Task: estimate the HISS result for the (101) surface of CaCoF4 (I41/a) (9.4 Å film).
Answer: total magnetic moment per atom 0.5 μ_B/atom

Q: What does r²SCAN give for a gallium substitutional on tin (next to 4 Si) in ordered Sn0.375Ge0.375Si0.25 (Pmm2) (1-in-12 replacement)?
A: The length of lattice vector a is 4.122 angstrom, the unit cell dimension b is 4.208 angstrom, the unit-cell edge length c is 12.00 angstrom, the average distance from the dopant site to its 4 nearest neighbors is 2.432 angstrom and the change in average atomic volume is -1.613 %.

Q: What does GGA-PBEsol give for the (100) surface of AgPb2ClBr4 (C2/m) (17.8 Å film)?
A: The CBM depth below vacuum is 4.4 eV.

Task: estimate the LDA result for ordered Hg0.125Zn0.875S (P3m1).
Answer: computed largest energy gap near the Fermi level 0.817 eV and computed energy gap between occupied and unoccupied states 0.817 eV

Task: estimate the GGA-PBEsol result for Al3PdRh2 (P4/mmm).
Answer: density of states within about 0.4 eV of the Fermi energy 0.332 states/eV per atom

Task: estimate the r²SCAN result for In4Ag(0 0 1) surface (I4/m) (4.9 Å slab).
Answer: mean nearest-neighbour (NN) spacing 2.988 angstrom, slab thickness between the outermost nuclei 2.634 angstrom and minimum interatomic distance 2.988 angstrom

Q: What does HSE give for ordered Cd0.5Zn0.5O(1 1 0) surface (Cmc21) (9.1 Å slab) (remark: doubtful: the cells may differ in a second way, such as a distortion that only some of them made, so their differences needn't come from the stated change)?
A: The mean nearest-neighbour (NN) spacing is 1.977 angstrom, the slab thickness between the outermost nuclei is 8.511 angstrom and the minimum interatomic distance is 1.857 angstrom.

Task: estimate the EAM (force field) result for PdCo3Ti4 (R-3m) (remark: without LO-TO splitting).
Answer: top zone-centre optical mode 261 cm⁻¹

Task: estimate the GGA-PBEsol result for NbCs2Cl4I2 (I4/mmm).
Answer: density of states within about 0.4 eV of the Fermi energy 0.787 states/eV per atom

Task: estimate the HSE result for ZnPt5Sc2(1 0 0) surface (Pbam) (8.3 Å slab).
Answer: E_vac − EF 4.0 eV

Q: What does vdW-DF-cx give for Sr8N4O(0 0 1) surface (F-43m) (10.8 Å slab)?
A: The computed Eg is 0.0 eV.

Q: What does SevenNet-0 (machine-learned potential) give for a neutral Sc-on-In antisite (site 1 of 2) in ScInGaN3 (C2) (36-atom cell, from the pure elements)?
A: The formation energy E_f is -4.6 eV.

Task: estimate the MS-B86bl result for Zr2Ti2CuAg (P4mm).
Answer: density of states within about 0.4 eV of the Fermi energy 0.883 states/eV per atom and ZrTiAg–ZrTiCu mixing energy (P4/nmm endmembers as reference) 7.652 meV atom⁻¹

Task: estimate the GGA-PBEsol result for Mn substituting for Ti in TiNbGaAl (Pmmm) (1 in 8).
Answer: density of states within about 0.4 eV of the Fermi energy 0.589 states/eV per atom, spin polarization near EF 4.15 %, total spin moment ms of the cell 2.305 μ_B and largest local spin magnetic moment μ_spin 2.736 μ_B

Task: estimate the vdW-DF result for NbVO4(1 0 0) surface (P-421m) (9.4 Å slab).
Answer: total magnetic moment per atom 0.3 μ_B/atom

Task: estimate the r²SCAN result for W3Ta5(1 1 0) surface (P4/mmm) (9.1 Å slab).
Answer: surface energy 2.9 J/m²

Q: What does r²SCAN give for MgBa2As2 (Cmc21)?
A: The formation energy per atom is -1.3 eV per atom.

Q: What does r²SCAN give for Al2Sc (P63/mmc)?
A: The density of states within about 0.4 eV of the Fermi energy is 0.552 states/eV per atom.

Task: estimate the r²SCAN+SOC result for Zr5C4(10-11) surface (R-3m) (11.5 Å slab).
Answer: density of states within about 0.2 eV of the Fermi energy 0.528 states/eV per atom

Q: What does rVV10 give for a vanadium substitutional on titanium (6-fold site) in NiTi2 (Fd-3m) (1-in-16 replacement) (remark: doubtful: it includes the strain energy of another functional's geometry)?
A: The substitutional energy is 0.3 eV.

Q: What does r²SCAN give for Ni3Co5Ir2 (Cm)?
A: The density of states within about 0.4 eV of the Fermi energy is 0.936 states/eV per atom, the spin polarization near EF is -48.35 % and the largest local spin magnetic moment μ_spin is 2.007 μ_B.

Q: What does LDA give for ordered Cd0.5Hg0.5S(11-20) surface (R3m) (6.2 Å slab)?
A: The surface energy is 0.6 J/m².

Task: estimate the MS0 result for a neutral Ge-on-P antisite in AuGeP2 (I-42d) (32-atom cell, from the pure elements) (remark: doubtful: it includes the strain energy of another functional's geometry).
Answer: formation energy E_f 0.0 eV

Task: estimate the r²SCAN+D3(BJ) result for Si2OSe3 (C2/m).
Answer: volume 24 Å^3/atom